First-principles data

zinc blende AlSb ((001) plane strained biaxially by +3%) was studied in PBE (remark: doubtful), where its electron effective mass equals 0.06 electron masses. Experimentally, unstrained AlSb (zincblende, F-43m) has an electron mass of 0.39 m_e (X minimum).
YAgZnP2 (space group P3m1) was studied in PBEsol (remark: doubtful: the gap is so narrow that the bands may be inverted), where its electron effective mass equals 0.36 electron masses.
the lithium lanthanum niobium nitride Li4LaNbN4 (space group P2/m) was studied in PBE, where its electron effective mass equals 0.53 electron masses.
the zinc indium aluminum oxide Zn4InAlO7 (space group P63/mmc) was studied in r2SCAN, where its electron effective mass equals 0.26 electron masses.
Within PBE, the magnesium cadmium zinc oxide MgCdZn2O4 (space group P1) (P1-ordered, unlike-pair fraction 73%) is found to have an electron effective mass of 0.18 electron masses.
Within PBE, monoclinic HfO2 (space group P21/c) ((001) plane strained biaxially by -2%) is found to have an electron effective mass of 1.47 electron masses.
the indium gallium yttrium nitride InGaY2N4 (space group Pm) was studied in r2SCAN, where its electron effective mass equals 0.14 electron masses.
Within TPSS, the lead hafnium titanium oxide Pb2HfTiO6 (space group P4/mmm) is found to have an electron effective mass of 0.78 electron masses.
A two-dimensional crystal of lead tin oxide PbSnO2 (uniaxial strain of +2% in the sheet plane, transverse to the shortest primitive vector, no Poisson relaxation) was studied in PBE, where its electron effective mass equals 0.50 electron masses.
Within PBEsol, the sodium lithium oxide NaLi7O4 (space group Cm) is found to have an electron effective mass of 0.66 electron masses.
Within rev-vdW-DF2, MoSTe3W (space group P3m1) ((0001) plane strained biaxially by -2.4%) is found to have an electron effective mass of 0.47 electron masses.
Within SCAN, the yttrium indium nitride Y3InN4 (space group I4/mmm) is found to have an electron effective mass of 0.22 electron masses.
Within PBE, Ga3ScAl2N6 (space group P31m) (-0.5% biaxial strain in the (0001) plane) is found to have an electron effective mass of 0.25 electron masses.
V2O5 (space group Cm) was studied in WC, where its electron effective mass equals 3.73 electron masses.
Within mBJ, the hafnium zirconium titanium oxide HfZr2TiO8 (space group Cmm2) is found to have an electron effective mass of 1.42 electron masses.
Within LDA, AsIn6P5 (space group C222) is found to have an electron effective mass of 0.03 electron masses.